Simulation summary

* orthorhombic Ti$_3$Al$_5$ (Pmmm, no. 47), neutral missing titanium atom (next to 10 Al and 2 Ti), in the aluminum-rich limit, using a cell of 32 atoms: DFT (PBEsol) defect formation enthalpy ΔH$_f$ 0.99 eV